MS-PBEl gives Hf2SnO [Fdd2] (pressurized to 6 GPa) a density of states within about 0.2 eV of the Fermi energy of 0.266 states/eV per atom.
AM05 gives SrPdTl [P-62m] (remark: doubtful) a density of states within about 0.2 eV of the Fermi energy of 0.428 states/eV per atom.
DFT-PBEsol gives SnSi4CGe4 [I-4m2] ([110], [001] shear strain component = +2.25%) a density of states within about 0.2 eV of the Fermi energy of 0.199 states/eV per atom, a ΔE vs. the undeformed cell of 1.829 meV per atom and a shear component of the stress tensor of 1.317 GPa.
DFT (r2SCAN) gives LiMgLa2Ru2Si4 [C222] (+3% (001) biaxial strain) a density of states within about 0.2 eV of the Fermi energy of 0.732 states/eV per atom, a ΔE vs. the undeformed cell of 17.41 meV per atom and an average in-plane normal stress (+ tensile, − compressive) of 4.759 GPa.